{"formula": "α-quartz-type SiO2(10-10) with a vicinal silanol density of 7.6 per nm²", "case": "surface O atom (bonded to Si, and to Al of the adsorbate; accepting an H bond from O; 0.3 Å below the adsorbate-free surface's top heavy atom) beside the adsorbed product of the step O-H* + AlMe3 → O-AlMe2* + CH4, coverage 0.76 per nm²", "xc": "r2SCAN+rVV10", "remark": "the product may have lower forms", "oxygen–silicon bond length [Å]": 1.60, "substrate–adsorbate bond distance d(O–Al) [Å]": 1.80, "H···A hydrogen-bond length (accepted from O) [Å]": 1.75}